According to GGA-PBEsol, a (110)-oriented orthorhombic In3PAs2 surface (space group C2221) (5.7-Å-thick slab) has a surface energy γ of 0.7 J/m^2.
According to PET-OMat-S (machine-learned potential), a (0001)-oriented hexagonal CdIn3 surface (space group P63/mmc) (8.1-Å-thick slab) has a surface energy γ of 0.2 J/m^2.
At the GGA-PBEsol level, a (110)-oriented tetragonal Rb4HCl3 surface (space group P4/mmm) (12.9-Å-thick slab) shows a surface energy γ of 0.1 J/m^2.
According to GGA-PBEsol, a (110)-oriented orthorhombic Si2N2O surface (space group Cmc21) (18.8-Å-thick slab) has a surface energy γ of 1.9 J/m^2.
According to GGA-PBE, a (100)-oriented B31 NiSi surface (10.3-Å-thick slab) has a surface energy γ of 2.1 J/m^2.
According to PET-OMat-S (machine-learned potential), a (010)-oriented orthorhombic Ga2AlP3 surface (space group Imm2) (17.5-Å-thick slab) has a surface energy γ of 0.7 J/m^2.
According to GGA-PBE, the (001) surface of Ta4InTe4Se4 (space group F-43m) (11.2 Å film) has a surface energy γ of 0.2 J/m^2.
According to LDA, a (11-20)-oriented AlN surface (9.3-Å-thick slab) has a surface energy γ of 2.6 J/m^2.
According to SevenNet-l3i5 (machine-learned potential), a (100)-oriented tetragonal LaCuOTe surface (space group P4/nmm) (6.2-Å-thick slab) has a surface energy γ of 0.5 J/m^2.
Experimentally, Sn (I41/amd) has a mean surface energy of 0.685 J/m² (at the melting point). At the LDA level, the (100) surface of beta-Sn (space group I41/amd) (17.8 Å film) (remark: doubtful: it includes the strain energy of another functional's geometry) shows a surface energy γ of 0.6 J/m^2.
According to r²SCAN, the (100) surface of SrCu2O3 (space group Pmmn) (9.9 Å film) has a surface energy γ of 1.0 J/m^2.
At the LDA level, the (11-20) surface of GePbCSn (space group P3m1) (4.0 Å film) (remark: doubtful: it includes the strain energy of another functional's geometry) shows a surface energy γ of 0.6 J/m^2.
At the CHGNet 0.3.0 (machine-learned potential) level, the (11-20) surface of PbAl2HfO6 (space group P-3m1) (5.2 Å film) shows a surface energy γ of 0.5 J/m^2.
According to PBE+D3(BJ), a (010)-oriented monoclinic GaAlB2N4 surface (space group Cm) (7.1-Å-thick slab) (remark: doubtful: it includes the strain energy of another functional's geometry) has a surface energy γ of 1.6 J/m^2.
According to PW91, a (11-20)-oriented trigonal HgZnSSe surface (space group P3m1) (4.0-Å-thick slab) (remark: doubtful: it includes the strain energy of another functional's geometry) has a surface energy γ of 0.1 J/m^2.
According to r²SCAN+D3(BJ)-ATM, the (010) surface of In4GaAs2Sb3 (space group Cm) (8.9 Å film) (remark: doubtful: it includes the strain energy of another functional's geometry) has a surface energy γ of 0.5 J/m^2.
According to PET-OMat-S (machine-learned potential), a (0001)-oriented β-WSi2 surface (13.3-Å-thick slab) has a surface energy γ of 1.6 J/m^2.
At the PET-OMat-S (machine-learned potential) level, the (11-20) surface of ZnSiN2 (space group R3m) (7.6 Å film) shows a surface energy γ of 1.1 J/m^2.
In the lab, ZrO2 (tetragonal, P42/nmc) shows a mean surface energy of 0.9 J/m² (nanostructure, surface enthalpy, nanocrystalline samples, area from XRD crystallite size, oxide melt solution calorimetry). At the r²SCAN level, the (100) surface of ZrO2 (space group P42/nmc) (3.6 Å film) (remark: doubtful: it includes the strain energy of another functional's geometry) shows a surface energy γ of 1.0 J/m^2.
According to GGA-PBEsol, a (100)-oriented β-Ga2O3 surface (space group C2/m) (6.0-Å-thick slab) has a surface energy γ of 0.6 J/m^2.
According to GGA-PBE, a (010)-oriented orthorhombic FeCoB surface (space group Ima2) (7.6-Å-thick slab) has a surface energy γ of 3.1 J/m^2.
When Au (fcc, Fm-3m) is measured, the mean surface energy is 1.4 J/m² (solid surface tension). According to PBEsol+D3(BJ), the (110) surface of Au (space group Fm-3m) (13.0 Å film) (remark: doubtful: it includes the strain energy of another functional's geometry) has a surface energy γ of 2.5 J/m^2.
At the LDA level, a (010)-oriented monoclinic GeSi2N4 surface (space group P21/m) (4.4-Å-thick slab) (remark: doubtful: it includes the strain energy of another functional's geometry) shows a surface energy γ of 3.0 J/m^2.
According to PET-MAD-S 1.6 (machine-learned potential), a (010)-oriented monoclinic AlBNAs surface (space group Cm) (5.3-Å-thick slab) has a surface energy γ of 0.5 J/m^2.